Calculations on the surface reaction HCOOH* → HCO* + OH* on the (0001) facet of Ru precovered with 1.9 1,3-CHD nm⁻² (1.59 nm² cell, chd: 1,3-cyclohexadiene) with rev-vdW-DF2 (remark: this method missed its lab check on clean surfaces' barriers; any barrier to entering the layer is left out) yield an E_TS − E(gas-phase reactant) of -0.54 eV. With optB88-vdW//rev-vdW-DF2, we obtain for the bond-breaking step CH3CH2I* → CH2CH2I* + hydrogen adatom on molybdenum (110) with a preadsorbed N(CH3)2 density of 4.5 nm⁻² (cell cross-section 1.12 nm^2) (remark: the same calculation in rev-vdW-DF2 missed its lab check on clean surfaces' barriers; the layer rearranges into a higher form than its reference, and a lower one may exist; a lower path, on which other bonds change too, may exist; a reactant or product has no intact minimum) an E_TS − E(gas-phase reactant) of 0.34 eV.